transition-state theory on r2SCAN+rVV10 (no better than guessing on published processes) run on clean TiN(100) vs. amorphous Si3N4 (4.3 NH2/nm², 4.3 NH/nm²), initial uptake of (2,4-dimethylpentadienyl)(ethylcyclopentadienyl)ruthenium after the inhibitor ethanol (100 Pa; a layer with a one-molecule gap in each cell wherever it stays), precursor gas at 10 Pa (remark: this method missed its lab check on sticking probabilities; first steps on ideal surfaces, not a film's selectivity; one patch of a glass that a learned potential made; the limits are for a further step that takes 1 s or no time; the slab has a lower form; this approach missed its lab check on selectivity; uptake on Si3N4 is rough; uptake on TiN(100) is rough) finished: lower end of the estimated range of log10 of the TiN(100) versus Si3N4 uptake-rate ratio at 150 °C = -37.3, upper limit of log10 of the uptake rate on TiN(100) over that on Si3N4 at 150 °C = -29.6